monoclinic HfO2 [P21/c], C on O's site next to Ta on Hf's site, charge 0, spin 1/2, on the O site with 4 Hf at a mean 2.20 Å, about C1 symmetry, nucleus: Hf with 6 O at 2.03 to 2.29 Å and 1 C at 2.25 Å, 2.25 Å from the atom with the most spin; PBEsol on HSE06 geometries (remark: hardly checked against measurements for such a metal; this charge is never the stable one; the isotropic part lacks core polarization); ¹⁷⁷Hf Fermi contact hyperfine interaction 30.7 MHz; dipolar ¹⁷⁷Hf hyperfine coupling constant T (A∥ = a_iso + 2T) 4.83 MHz
HfZrO4 [Pc], Sc on Hf's site, polar orthorhombic phase, Hf and Zr in alternate (001) planes, charge +1, spin 1, about C1 symmetry, nucleus: Hf with 7 O at 2.02 to 2.25 Å, 2.25 Å from the atom with the most spin; HSE06 (remark: a lower, rearranged state exists; the isotropic part lacks core polarization); ¹⁷⁷Hf Fermi contact hyperfine interaction -7.66 MHz; dipolar ¹⁷⁷Hf hyperfine coupling constant T (A∥ = a_iso + 2T) 0.36 MHz